DFT results

1. wurtzite GaN (P63mc), Be on Ga's site next to P on N's site, charge +1, atom: N with 1 Be at 1.73 Å, 1 P at 1.89 Å and 2 Ga at 2.04 to 2.05 Å, 1.7 Å from the defect: HSE06 ΔSCF on r2SCAN geometries (remark: such values missed their lab check) N 1s core-level shift relative to the perfect crystal 1.12 eV
2. rhombohedral BaTiO$_{3}$ (R3m), manganese substituting for titanium: HSE06 hybrid DFT (remark: less sure for a partly filled d or f shell; the host's gap is unsure; this method missed its lab check) transition level ε(0/-1) measured from the VBM 1.84 eV, transition level ε(0/-1) measured down from the CBM 2.32 eV, transition level ε(-1/-2) measured from the VBM 2.19 eV, transition level ε(-1/-2) measured down from the CBM 1.97 eV